Formula  Case  Functional  Remark  Result
Al(100) slab, initially bare, with S surface coverage of 3.1 atoms per square nanometre  reaction 1/2 S2(g) → S(surface), 1.27 nm² cell  r2SCAN+rVV10  this method missed its lab check; a rebuilt layer, which a real surface needn't reach  mean energy of reaction for building up this coverage from zero -2.69 eV; average reaction energy from 0.8 per nm² to this coverage -2.78 eV
GaN(10-10) whose top Ga and N atoms carry one OH and one H respectively, after Br has displaced 2.0 OH per nm²  reaction OH(surface) + 1/2 Br2(g) → Br(surface) + 1/2 O2(g) + 1/2 H2(g), 0.99 nm² cell  RPBE//r2SCAN+rVV10  not checked against measurements  mean energy of reaction for building up this coverage from zero 1.39 eV
initially bare Ir(100), after adsorbing 0.9 F per nm²  reaction HF(g) → F(surface) + 1/2 H2(g), 1.18 nm² cell  rev-vdW-DF2//r2SCAN+rVV10  r2SCAN+rVV10 missed its lab check  mean energy of reaction for building up this coverage from zero 0.02 eV
pristine rutile SnO2(110) after substitution of 2 Br for each of 0.8 O/nm²  reaction O(surface) + Br2(g) → 2 Br(surface) + 1/2 O2(g), 1.29 nm² cell  r2SCAN+rVV10  not checked against measurements; sensitive to the slab's thickness  mean energy of reaction for building up this coverage from zero -1.10 eV
Mo(211) slab, initially bare, with Br surface coverage of 1.0 atoms per square nanometre  reaction HBr(g) → Br(surface) + 1/2 H2(g), 0.97 nm² cell  RPBE//r2SCAN+rVV10  r2SCAN+rVV10 missed its lab check; r2SCAN+rVV10's magnetism here may be an artefact  mean energy of reaction for building up this coverage from zero -2.18 eV
Rh(100) slab, initially bare, with Cl surface coverage of 7.0 atoms per square nanometre  reaction Cl(g) → Cl(surface), 1.15 nm² cell  rev-vdW-DF2//r2SCAN+rVV10  r2SCAN+rVV10 missed its lab check; r2SCAN+rVV10's magnetism here may be an artefact  mean energy of reaction for building up this coverage from zero -3.54 eV
initially bare a-Al2O3 after replacement of 0.9 O/nm² with Br (2 Br per O replaced)  reaction O(surface) + 2 HBr(g) → 2 Br(surface) + H2O(g), 1.11 nm² cell  r2SCAN+rVV10  not checked against measurements; a rebuilt layer, which a real surface needn't reach; one patch of a glass that a learned potential made  mean energy of reaction for building up this coverage from zero -2.15 eV
1.6 O per nm² adsorbed on fully Cl-capped Ge(111) (one Cl on every topmost Ge)  reaction H2O(g) → O(surface) + H2(g), 1.25 nm² cell  RPBE//r2SCAN+rVV10  r2SCAN+rVV10 missed its lab check on metals; a rebuilt layer, which a real surface needn't reach  mean energy of reaction for building up this coverage from zero 1.07 eV
F-adsorbed Si(111) (θ = 3.9 F/nm², clean starting surface: 2×2 with adatoms and rest atoms)  reaction F(g) → F(surface), 1.53 nm² cell  RPBE//r2SCAN+rVV10  r2SCAN+rVV10 missed its lab check on metals  mean energy of reaction for building up this coverage from zero -5.37 eV
SiO2(0001) α-quartz surface bearing 9.7 F atoms per square nanometre, after each of 0.7 O atoms per square nanometre was swapped for 2 F atoms  reaction O(surface) + 2 HF(g) → 2 F(surface) + H2O(g), 1.44 nm² cell  HSE06//r2SCAN+rVV10  not checked against measurements  mean energy of reaction for building up this coverage from zero -0.61 eV
initially bare diamond(100), with symmetric dimers (2×1), after adsorbing 2.0 Cl per nm²  reaction HCl(g) → Cl(surface) + 1/2 H2(g), 1.01 nm² cell  HSE06//r2SCAN+rVV10  r2SCAN+rVV10 missed its lab check on metals; r2SCAN+rVV10's magnetism here may be an artefact  mean energy of reaction for building up this coverage from zero -1.07 eV
rearranged form of fluorinated hexagonal La2O3(0001), with F, after replacing 3.3 O per nm² by 2 F each  reaction O(surface) + 2 HF(g) → 2 F(surface) + H2O(g), 1.20 nm² cell  RPBE//r2SCAN+rVV10  not checked against measurements; a rebuilt layer, which a real surface needn't reach; the slab may be too thin  mean energy of reaction for building up this coverage from zero -1.67 eV; average reaction energy from 2.5 per nm² to this coverage -1.86 eV
rearranged form of bare C54-TiSi2(001), after adsorbing 7.7 F per nm²  reaction 1/2 F2(g) → F(surface), 1.57 nm² cell  rev-vdW-DF2//r2SCAN+rVV10  not checked against measurements; a rebuilt layer, which a real surface needn't reach  mean energy of reaction for building up this coverage from zero -4.22 eV; average reaction energy from 5.1 per nm² to this coverage -3.76 eV
RuAl (110) surface, bare before adsorption, with 8.0 × 10¹⁴ N atoms/cm² adsorbed  reaction 1/2 N2(g) → N(surface), 1.00 nm² cell  r2SCAN+rVV10  this method missed its lab check; a rebuilt layer, which a real surface needn't reach; r2SCAN+rVV10's magnetism here may be an artefact  average reaction energy from 4.0 per nm² to this coverage -0.15 eV
Au(111) slab, initially bare, with F surface coverage of 4.6 atoms per square nanometre  reaction F(g) → F(surface), 0.87 nm² cell  r2SCAN+rVV10  this method missed its lab check  mean energy of reaction for building up this coverage from zero -2.82 eV
Ag(111) slab, initially bare, with Br surface coverage of 6.9 atoms per square nanometre  reaction 1/2 Br2(g) → Br(surface), 0.86 nm² cell  r2SCAN+rVV10  this method missed its lab check; a rebuilt layer, which a real surface needn't reach  mean energy of reaction for building up this coverage from zero -1.69 eV; average reaction energy from 4.6 per nm² to this coverage -1.11 eV
initially clean bixbyite In2O3(111) with 5.1 O atoms per nm² each replaced by 2 F  reaction O(surface) + 2 HF(g) → 2 F(surface) + H2O(g), 1.78 nm² cell  HSE06//r2SCAN+rVV10  not checked against measurements; a rebuilt layer, which a real surface needn't reach  average reaction energy from 3.4 per nm² to this coverage -1.19 eV
Ru(0001) slab, initially bare, with I surface coverage of 11.9 atoms per square nanometre  reaction HI(g) → I(surface) + 1/2 H2(g), 0.76 nm² cell  rev-vdW-DF2//r2SCAN+rVV10  r2SCAN+rVV10 missed its lab check; a rebuilt layer, which a real surface needn't reach  mean energy of reaction for building up this coverage from zero -1.10 eV
initially bare Nb(110), after adsorbing 6.5 F per nm²  reaction F(g) → F(surface), 0.92 nm² cell  RPBE//r2SCAN+rVV10  r2SCAN+rVV10 missed its lab check  mean energy of reaction for building up this coverage from zero -5.38 eV
In0.5Ga0.5As (110) surface, bare before adsorption, with 4.1 × 10¹⁴ Cl atoms/cm² adsorbed  reaction HCl(g) → Cl(surface) + 1/2 H2(g), 1.46 nm² cell  HSE06//r2SCAN+rVV10  r2SCAN+rVV10 missed its lab check on metals; a rebuilt layer, which a real surface needn't reach; the alloy is an ordered stand-in  mean energy of reaction for building up this coverage from zero -0.70 eV
hydroxylated (111) surface of MgO bearing 13.1 bridging OH groups per nm², following replacement of 13.1 of these groups per nm² with chlorine  reaction OH(surface) + HCl(g) → Cl(surface) + H2O(g), 0.92 nm² cell  RPBE//r2SCAN+rVV10  not checked against measurements; a rebuilt layer, which a real surface needn't reach  average reaction energy from 9.8 per nm² to this coverage 0.18 eV
initially clean bixbyite Y2O3(111) with 4.6 O atoms per nm² each replaced by 2 Br  reaction O(surface) + Br2(g) → 2 Br(surface) + 1/2 O2(g), 1.94 nm² cell  RPBE//r2SCAN+rVV10  not checked against measurements; a rebuilt layer, which a real surface needn't reach  mean energy of reaction for building up this coverage from zero -0.14 eV
initially bare ZrN(100), after adsorbing 1.2 F per nm²  reaction 1/2 F2(g) → F(surface), 0.84 nm² cell  RPBE//r2SCAN+rVV10  not checked against measurements  mean energy of reaction for building up this coverage from zero -4.74 eV
H adsorbed on clean cubic TaN(100), coverage 20.8 nm⁻²  reaction H(g) → H(surface), 0.77 nm² cell  r2SCAN+rVV10  not checked against measurements; a rebuilt layer, which a real surface needn't reach; r2SCAN+rVV10's magnetism here may be an artefact; the slab may be too thin; the starting surface has a lower form  mean energy of reaction for building up this coverage from zero -2.81 eV